Simulation summary

CN2Ta3 (Imm2, no. 44) | DFT-LDA (remark: doubtful: it includes the strain energy of another functional's geometry) | ΔEf: -1.3 eV atom⁻¹
Hf3Pt (P63/mmc) | r²SCAN | ΔEf: -0.4 eV atom⁻¹